Computed values

compound	symmetry	case	theory	result	lab value
orthorhombic TiSrO$_{3}$	Amm2	on the lattice of BaTiO3	PBE0	calculated E$_{gap}$ 4.4 eV	unstrained TiSrO3 (perovskite): band gap 3.2 eV (approximate value)
CdSnSSe	-	two-dimensional structure, -0.8% biaxial strain in its plane	DFT-PBEsol	electron affinity (EA) 3.8 eV	-